Formula; Symmetry; System; Method; Remark; Result
Mg2Cd3Se2Te3; I-4m2; -; HSE; -; theoretical band gap 2.0 eV
beta-TaNO; P21/c; Co substituting for Ta, 1 in 8; PBEsol+DMFT; -; "largest lasting magnetic moment of any d shell in the paramagnetic regime 0.061 μ_B; maximum equal-time d-shell moment 1.436 μ_B"
In2TiO5; Cmcm; -; r²SCAN; -; "unit-cell parameter a 3.903 Å; length of lattice vector b 10.61 Å; c 10.31 Å"
CaPd2InGa; P4/nmm; -; GGA-PBEsol; -; minimum optical phonon frequency ω_min at the Γ point (imaginary modes negative) 38.34 cm-1
Mn2B; I4/mcm; Fe-for-Mn substitution, 1 in 16; OFR2; doubtful: it includes the strain energy of another functional's geometry; energy of substitution -0.1 eV
Hf2V3Rh; R-3m; neutral antisite Rh on the Hf sublattice, 24-atom cell; HSE; -; DOS within ~0.4 eV of EF 0.664 states/eV per atom
Hf2N2Se; Immm; (010) face, 12.3 Å film; TM; -; conduction band minimum below the vacuum level 3.0 eV
ordered ZnS0.375Se0.5Te0.125; Pm; neutral interstitial Se, 32-atom cell, from the pure elements; TM; doubtful: it includes the strain energy of another functional's geometry; formation enthalpy 2.0 eV